formula & case & functional & remark & energy relative to the polar Pca21 phase [meV per formula unit] \\
\hline
antipolar orthorhombic (Pbca) Hf0.5Zr0.5O2 with Gd on 3.12% of the cation sites, Sc on 3.12% of the cation sites and compensating vacancies on 1.56% of the O sites & stress-free, one quasi-random Hf15Zr15GdScO63 cell & HSE06 on r²SCAN+rVV10 geometries & not checked against measurements & -8.3 \\
antipolar Pbca polymorph of ZrO2 co-substituted with yttrium (3.12% of metal sites) and scandium (3.12% of metal sites) and compensated by oxygen vacancies (1.56% of oxygen sites) & cell and ions relaxed to zero stress, single Zr30YScO63 SQS cell & r²SCAN+rVV10 & not checked against measurements & -9.6 \\
tetragonal (P42/nmc) ZrO2 with N on 3.12% of the anion sites and compensating vacancies on 1.56% of the O sites & stress-free, Zr32O61N2 cell & HSE06 on r²SCAN+rVV10 geometries & the same calculation in r2SCAN+rVV10 missed its lab check & 18.1 \\
HfO2 in the antipolar Pbca phase with Y substituting on 6.25% of cation sites and O-site vacancies on 1.56% (compensating) plus 3.12% (uncompensated) of O sites & cell and ions relaxed to zero stress, single Hf30Y2O61 SQS cell & r²SCAN+rVV10 & not checked against measurements; an electronic state is unsure & -5.5 \\
antipolar orthorhombic Pbca HfO2 with an uncompensated oxygen-vacancy concentration of 4.69% of O sites & σ = 0, Hf32O61 supercell & HSE06 on r²SCAN+rVV10 geometries & not checked against measurements & -13.9 \\
non-polar orthorhombic (Pbcn) Hf0.5Zr0.5O2 with Sn on 18.8% of the cation sites & stress-free, one quasi-random Hf13Zr13Sn6O64 cell & HSE06 on r²SCAN+rVV10 geometries & not checked against measurements & -51.0 \\
tetragonal (P42/nmc) Hf0.5Zr0.5O2 with Ca on 3.12% of the cation sites and compensating vacancies on 1.56% of the O sites & stress-free, one quasi-random Zr16Hf15CaO63 cell & HSE06 on r²SCAN+rVV10 geometries & the same calculation in r2SCAN+rVV10 missed its lab check & 37.4 \\
tetragonal (P42/nmc) HfO2 with Al on 12.5% of the cation sites and compensating vacancies on 3.12% of the O sites, with the dopants filling adjacent cation planes in turn, normal to the polar phase's a axis & stress-free, Hf28Al4O62 cell & r2SCAN meta-GGA & the same calculation in r2SCAN+rVV10 missed its lab check; the tetragonal cell is distorted, and is tetragonal only on average & 14.9 \\
P42/nmc tetragonal HfO2 containing 6.25% gadolinium and 6.25% niobium on the metal sites & cell and ions relaxed to zero stress, single Hf28Gd2Nb2O64 SQS cell & DFT (PBEsol) & the same calculation in r2SCAN+rVV10 missed its lab check; the tetragonal cell is distorted, and is tetragonal only on average & 44.5 \\
HfO2 in the tetragonal P42/nmc structure with Al replacing 3.12% of the cations and F replacing 1.56% of the anions & cell and ions relaxed to zero stress, single Hf31AlO63F SQS cell & HSE06 on r²SCAN+rVV10 geometries & the same calculation in r2SCAN+rVV10 missed its lab check; the tetragonal cell is distorted, and is tetragonal only on average & 47.1 \\
Sc,F-codoped monoclinic HfO2 (P21/c) with Sc on 12.5% of cation sites and F on 6.25% of anion sites & cell and ions relaxed to zero stress, single Hf28Sc4O60F4 SQS cell & r²SCAN+rVV10 & not checked against measurements & -43.3 \\
antipolar HfO2 (orthorhombic, Pbca, No. 61) with an overall Ce cation-site occupancy of 12.5% and dopants filling consecutive cation planes in sequence parallel to the polar phase's ac plane & σ = 0, Hf28Ce4O64 supercell & HSE06 on r²SCAN+rVV10 geometries & not checked against measurements & -5.3 \\
gadolinium-doped tetragonal Hf0.5Zr0.5O2 (space group P42/nmc) with Gd on 6.25% of its cation sites and compensating vacancies on 1.56% of its O sites & cell and ions relaxed to zero stress, single Hf15Zr15Gd2O63 SQS cell & HSE06 on r²SCAN+rVV10 geometries & the same calculation in r2SCAN+rVV10 missed its lab check & 18.6 \\
Al-doped m-Hf0.5Zr0.5O2 (P21/c), 6.25 cat% Al, with 1.56% compensating O vacancies & cell and ions relaxed to zero stress, single Hf15Zr15Al2O63 SQS cell & DFT (PBEsol) & not checked against measurements & -50.6 \\
antipolar Pbca polymorph of HfO2 co-substituted with gadolinium (6.25% of metal sites) and titanium (3.12% of metal sites) and compensated by oxygen vacancies (1.56% of oxygen sites) & cell and ions relaxed to zero stress, single Hf29Gd2TiO63 SQS cell & DFT (PBEsol) & not checked against measurements & -12.5 \\
ZrO2 in the tetragonal P42/nmc structure with Sc replacing 12.5% of the cations and F replacing 6.25% of the anions & cell and ions relaxed to zero stress, single Zr28Sc4O60F4 SQS cell & HSE06 on r²SCAN+rVV10 geometries & the same calculation in r2SCAN+rVV10 missed its lab check & 36.9 \\
monoclinic (P21/c) ZrO2 with Ta on 12.5% of the cation sites and N on 6.25% of the anion sites & stress-free, one quasi-random Zr28Ta4O60N4 cell & DFT-LDA & not checked against measurements & -53.0 \\
(Gd, Nb):HfO2, antipolar orthorhombic Pbca, Gd/(all cations) = 3.12%, Nb/(all cations) = 3.12% & cell and ions relaxed to zero stress, single Hf30GdNbO64 SQS cell & DFT-LDA & not checked against measurements & -18.9 \\
yttrium–titanium co-doped tetragonal HfO2 (P42/nmc), on 6.25% and 3.12% of cation sites respectively, with 1.56% of O sites vacant as compensation & cell and ions relaxed to zero stress, single Hf29Y2TiO63 SQS cell & HSE06 on r²SCAN+rVV10 geometries & the same calculation in r2SCAN+rVV10 missed its lab check & 24.0 \\
carbon-doped ZrO2, antipolar orthorhombic phase (Pbca), dopant concentration 6.25% of cation sites & cell and ions relaxed to zero stress, single Zr30C2O64 SQS cell & DFT (PBEsol) & not checked against measurements & -2.3 \\
tetragonal (P42/nmc) HfO2 with Ti on 9.38% of the cation sites & stress-free, one quasi-random Hf29Ti3O64 cell & DFT-LDA & the same calculation in r2SCAN+rVV10 missed its lab check; the tetragonal cell is distorted, and is tetragonal only on average & 45.7 \\
P21/c-phase HfO2 doped with molybdenum (12.5% of cation sites), charge-balanced by cation vacancies (6.25% of cation sites) & cell and ions relaxed to zero stress, single Hf26Mo4O64 SQS cell & r²SCAN+rVV10 & not checked against measurements & -46.7 \\
antipolar orthorhombic (Pbca) HfO2 with Al on 18.8% of the cation sites and compensating vacancies on 4.69% of the O sites & stress-free, one quasi-random Hf26Al6O61 cell & DFT-LDA & not checked against measurements; the polar phase is strongly distorted & -11.1 \\
samarium-doped tetragonal ZrO2 (space group P42/nmc) with Sm on 18.8% of its cation sites and compensating vacancies on 4.69% of its O sites & cell and ions relaxed to zero stress, single Zr26Sm6O61 SQS cell & HSE06 on r²SCAN+rVV10 geometries & the same calculation in r2SCAN+rVV10 missed its lab check; the polar phase is strongly distorted; the tetragonal cell is distorted, and is tetragonal only on average; nearer to cubic than to tetragonal & -48.1 \\